crystal & symmetry & case & method & calculated direct gap Eg,dir [eV] & experiment \\
\hline
Hf2ZrTiO8 & Pm & - & vdW-DF-cx & 3.077 & - \\
Zn2SSe & No. 156 & - & DFT (r2SCAN) & 2.096 & - \\
Al4Se3S & No. 156 & -1% biaxial strain parallel to (0001) & hybrid DFT (HSE06) & 3.162 & - \\
Rh2O3(II)-type indium(III) oxide & - & - & HSE06@PBE & 2.217 & In2O3 (Ia-3): band gap 2.61 eV \\
Ga2AlP3 & No. 119 & -0.75% biaxial strain parallel to (001) & DFT-PBE & 1.800 & - \\
SnGe3Si12 & Cm & +2.4% biaxial strain in the (100) plane & GFN1-xTB (tight binding) & 0.410 & - \\
C3Si & P-4m2 & +2% biaxial strain in the (001) plane, other dimensions held & GW (G0W0@PBE) & 2.683 & - \\
SnGeO4 & No. 65 & -1.2% uniaxial strain parallel to [010] & HSE06@PBE & 2.868 & - \\
GeSc2TiO6 & R3 & +1% biaxial strain in the (0001) plane & PBE+U & 2.016 & - \\
Ga3AlAs4 & No. 38 & - & GW (G0W0@PBE) & 1.410 & Ga0.75Al0.25As (alloy, F-43m): band gap 1.81 eV (film, 300 K, direct, reflectivity) \\
CaFBr & No. 129 & constrained to the CaFCl lattice & hybrid DFT (HSE06) & 6.042 & - \\
aluminum antimonide (AlSb) & No. 216 & +3% uniaxial strain parallel to [001] & GW (G0W0@PBE) & 2.161 & unstrained AlSb (zincblende, F-43m): smallest direct gap 2.22 eV (298 K, electroreflectance) \\
GeHfO4 & Cmmm & - & DFT-PBE & 1.437 & - \\
MgCdGa4O8 & No. 216 & +2% biaxial strain parallel to (001) & HSE06@PBE & 3.449 & - \\
InGa2AlO6 & No. 8 & uniaxially strained by -3% along [100], zero transverse strain & DFT-PBE & 2.241 & - \\
lithium hydroxide (LiOH) & No. 129 & +2% biaxial strain parallel to (001) & GW (G0W0@PBE) & 7.400 & - \\